Calculated properties

When a Zn atom (bonded to 4 O; 3.00 Å from the defect) at an O vacancy with one H 3.4 Å away (charge -1; as H on metal; the missing O was bonded to 3 In and 1 Zn; the metals nearest to the vacant site are In at 1.7 Å, Zn at 2.0 Å, Zn at 2.2 Å, Zn at 2.7 Å and Zn at 3.0 Å) in amorphous In-Zn oxide (In:Zn = 1:3) is calculated with LAK on r²SCAN geometries (remark: such values missed their lab check; a learned potential made the glass; it may ionize in a larger cell; metals trap two of the electrons, and in HSE06 such forms are almost never as stable as charge +1), the quadrupole coupling C_Q of ⁶⁷Zn is -20.9 MHz.